At the GFN1-xTB (tight binding) level, Ge3C (space group P3m1, no. 156) (remark: without LO-TO splitting) shows a top zone-centre optical mode of 500 cm^-1.
At the rVV10 level, SiSSe (space group C2/m, no. 12) (under an applied pressure of 1 GPa) shows a computed smallest valence-to-conduction band gap at the same k-point of 2.135 eV.
At the r2SCAN level, VW2 (space group I4/mmm, no. 139) (+1.5% [001]/[110] shear strain) shows an average distance from each atom to its closest neighbor of 2.657 Å, a d_min(V–first shell) of 2.657 Å and a distance from V to its farthest first-shell neighbor of 2.696 Å.
According to LAK, Ba2CaSi6 (space group R-3, no. 148) (remark: doubtful: it includes the strain energy of another functional's geometry) has a formation energy of -0.29 eV/atom.
According to r2SCAN+SOC, MoSi4C5 (space group P3m1) has a formation energy of -0.09 eV/atom.
According to r2SCAN, Mg4NbSO4 (space group I4/m, no. 87) has an electronic density of states near the Fermi level (within about 0.4 eV) of 0.361 states/eV per atom, a maximum zone-centre vibrational frequency of the computational cell of 583.8 cm^-1 and an enthalpy of mixing ΔH_mix from the I4/m end members Mg4NbO5 and Mg4NbS5 of 121.5 meV/atom.
According to GFN1-xTB (tight binding), Ga5AlP2As4 (space group R3, no. 146) (remark: without LO-TO splitting) has a top zone-centre optical mode of 361 cm^-1.
At the HSE06 level, MgInGaO4 (space group R3m) shows a computed smallest valence-to-conduction band gap at the same k-point of 3.880 eV.